Ti-for-Ta substitution in amorphous Ni₅₀Ta₅₀, sample mean, one value per site by DFT-r2SCAN (remark: not checked against measurements; a learned potential made the glass; only 2 sites gave a value) -> substitutional energy with respect to bulk titanium and bulk tantalum -0.37 eV
substitutional Nb atom in the top layer of Rh(110) by r²SCAN+rVV10 on rescaled rev-vdW-DF2 geometries (remark: the same calculation in rev-vdW-DF2 missed its lab check on pure metals) -> formation energy of substitutional Nb on the Rh site (referenced to the elemental solids) -1.86 eV, energy of segregation from the corresponding site 5.2 Å deep to this site (negative if favorable) 0.16 eV
Nb-for-Ta substitution in amorphous Ta₅₀Si₂₀N₃₀, sample mean, one value per site by RPBE on r²SCAN geometries (remark: not checked against measurements; a learned potential made the glass) -> substitutional energy with respect to bulk niobium and bulk tantalum -0.16 eV
Nb-for-Zr substitution in amorphous Ru₅₀Zr₅₀, sample mean, one value per site by RPBE on r²SCAN geometries (remark: not checked against measurements; a learned potential made the glass; only 1 site gave a value) -> substitutional energy with respect to bulk niobium and bulk zirconium 0.66 eV
Rh substituting for one Mo atom at a depth of 4.6 Å in Si-terminated hexagonal MoSi₂(101̄1) by rev-vdW-DF2 (remark: this method missed its lab check on pure metals) -> formation energy of substitutional Rh on the Mo site (referenced to the elemental solids) 0.36 eV
RuSi(110) (CsCl prototype, Ru/Si termination) with H on one Si site 4.2 Å deep, H against the vacancy wall, formation of the vacancy counted by BEEF-vdW on rescaled rev-vdW-DF2 geometries (remark: the same calculation in rev-vdW-DF2 missed its lab check on pure metals) -> ΔE_sub for H replacing Si, gas-phase ½ H₂ and solid Si references 1.93 eV
one sulfur atom incorporated on the nickel sublattice of NiSi at 0.1 Å below the Ni/Si-terminated (010) face, sulfur atom shifts off its nominal site on relaxing, crystal axes b < a < c by BEEF-vdW on rescaled rev-vdW-DF2 geometries (remark: the same calculation in rev-vdW-DF2 missed its lab check on pure metals; metastable, as the impurity lies lower away from the site) -> substitutional defect formation energy E_f (μ_S from gas-phase H₂S minus H₂, μ_Ni from the ferromagnetic elemental solid) -0.34 eV, energy of segregation from the corresponding site 5.0 Å deep to this site (negative if favorable) -3.68 eV
single Zr_Si defect 0.5 Å beneath the Si-terminated t-WSi₂(112) surface, zirconium relaxes away from the ideal site by RPBE on rescaled rev-vdW-DF2 geometries (remark: the same calculation in rev-vdW-DF2 missed its lab check on pure metals) -> formation energy of substitutional Zr on the Si site (referenced to the elemental solids) -0.27 eV, energy of segregation from the corresponding site 4.4 Å deep to this site (negative if favorable) -1.68 eV
Nb in place of one Ni atom 0.7 Å below the Ni-terminated δ-Ni2Si(100) surface, axes b < a < c by RPBE on rescaled rev-vdW-DF2 geometries (remark: the same calculation in rev-vdW-DF2 missed its lab check on pure metals; the clean slab may be magnetic; a host atom moved far off its site) -> E_sub (Nb from Nb(s), Ni to FM Ni(s)) 1.33 eV
single Sb dopant replacing a host atom 2.5 Å under the Mo(111) surface by BEEF-vdW on rescaled rev-vdW-DF2 geometries (remark: the same calculation in rev-vdW-DF2 missed its lab check on pure metals) -> E_form(Sb_Mo) with respect to SbH₃(g) − 3/2 H₂(g) and solid Mo 0.03 eV, energy of segregation from the corresponding site 5.2 Å deep to this site (negative if favorable) 0.26 eV
Zr on Ni's site in amorphous Ni50Ta50, mean over sites by DFT-r2SCAN (remark: not checked against measurements; a learned potential made the glass; only 2 sites gave a value) -> substitutional energy with respect to bulk zirconium and bulk nickel 1.29 eV
Na-for-Cu substitution in amorphous Cu₅₀Zr₅₀, sample mean, one value per site by RPBE on r²SCAN geometries (remark: not checked against measurements; a learned potential made the glass) -> substitutional energy with respect to bulk sodium and bulk copper 2.43 eV
Rh in place of one Ta atom 0.8 Å below the Si-terminated TaSi2(10-12) surface by BEEF-vdW on rescaled rev-vdW-DF2 geometries (remark: the same calculation in rev-vdW-DF2 missed its lab check on pure metals) -> formation energy of substitutional Rh on the Ta site (referenced to the elemental solids) -0.37 eV, energy of segregation from the corresponding site 4.2 Å deep to this site (negative if favorable) -1.28 eV
Ti in place of one Si atom 0.7 Å below the Si/Ti-terminated TiSi(210) surface, axes b < c < a by RPBE on rescaled rev-vdW-DF2 geometries (remark: the same calculation in rev-vdW-DF2 missed its lab check on pure metals) -> formation energy of substitutional Ti on the Si site (referenced to the elemental solids) 2.40 eV, energy of segregation from the corresponding site 5.0 Å deep to this site (negative if favorable) -0.22 eV
Pd_Ti in C49-TiSi₂(021) (Si termination, site depth 1.3 Å), a shortest, c intermediate, b longest axis, Pd relaxes off-site by BEEF-vdW on rescaled rev-vdW-DF2 geometries (remark: the same calculation in rev-vdW-DF2 missed its lab check on pure metals; the real surface would probably be partly covered by its own adatoms) -> formation energy of substitutional Pd on the Ti site (referenced to the elemental solids) 1.45 eV, energy of segregation from the corresponding site 4.5 Å deep to this site (negative if favorable) -1.09 eV
single Sc dopant replacing a host atom 4.6 Å under the W(100) surface by r²SCAN+rVV10 on rescaled rev-vdW-DF2 geometries (remark: the same calculation in rev-vdW-DF2 missed its lab check on pure metals) -> formation energy of substitutional Sc on the W site (referenced to the elemental solids) 0.82 eV